According to r2SCAN with HSE06 band edges, an O_i center in ZrMg6O8 (Fm-3m, #225) (under the most favorable growth conditions for the defect) (remark: further charges may be stable; The perfect crystal gains by a distortion that a defect or a carrier set off in another calculation, so it is probably unstable at 0 K, and these numbers are for the undistorted form) has a formation energy with the Fermi level at midgap of 1.70 eV.
According to r2SCAN+rVV10 with HSE06 band edges, a H_i center in orthorhombic Sb2Se3 (under the most favorable growth conditions for the defect) (remark: further charges may be stable; The perfect crystal gains by a distortion that a defect or a carrier set off in another calculation, so it is probably unstable at 0 K, and these numbers are for the undistorted form) has a formation energy E_f of the defect with charge +1 for a Fermi level at the top of the valence band of 0.43 eV and a formation energy E_f of the defect with charge -1 for a Fermi level at the top of the valence band of 1.98 eV.
At the r2SCAN with HSE06 band edges level, a N_O center in AgNa3O2 (Ibam, #72) shows a (0/-) defect level above the top of the valence band of 1.61 eV and a (0/-) defect level below the bottom of the conduction band of 0.67 eV.
At the hybrid DFT (HSE06) level, interstitial O in alpha-Al2O3 (R-3c) shows a magnetic moment (q = +1) of 1 Bohr magnetons, a magnetic moment (q = 0) of 0 Bohr magnetons and a magnetic moment (q = -2) of 0 Bohr magnetons.